{"compound": "Sb2O3F4", "space_group": "C2/c", "method": "r²SCAN", "enthalpy of formation [eV atom⁻¹]": -1.95}
{"compound": "LaWO5", "space_group": "P1", "method": "r2SCAN+rVV10", "total magnetic moment per atom [μ_B/atom]": 0.00}
{"compound": "D8m Mo5Si3(112) slab", "method": "r²SCAN", "work function [eV]": 4.20}
{"compound": "MgZn2Se3", "space_group": "Imm2", "system": "light: 450, lifetime: 1, gap: HSE06, bands: semilocal", "method": "HSE06, with r2SCAN's spin-orbit correction", "calculated cell absorber Eg [eV]": 2.65}